Computed values

When MgMo3S4 (space group P-1) (wavelength: 365, thickness: 1000, diameter: 30, bias: 2, gap: HSE06, bands: semilocal) is calculated with HSE06, with r²SCAN's spin-orbit correction, the calculated band gap energy Eg of the photodiode material is 1.86 eV.
When Y3SbO7 (space group Cmcm) (wavelength: 193, thickness: 1000, diameter: 30, bias: 2, gap: HSE06, bands: semilocal) is calculated with HSE06, with r²SCAN's spin-orbit correction, the calculated band gap energy Eg of the photodiode material is 4.86 eV.
We ran r²SCANh, with r²SCAN's spin-orbit correction on In₇SbSi₈O₂₈ (space group #5) (wavelength: 345, thickness: 1000, diameter: 30, bias: 2, gap: own, bands: semilocal) and found that its calculated band gap energy Eg of the photodiode material is 3.34 eV.
When Pb₂Ti₃O₈ (space group #12) (wavelength: 365, thickness: 1000, diameter: 30, bias: 2, gap: HSE06, bands: semilocal) is calculated with HSE06, with r²SCAN's spin-orbit correction, the calculated band gap energy Eg of the photodiode material is 2.76 eV.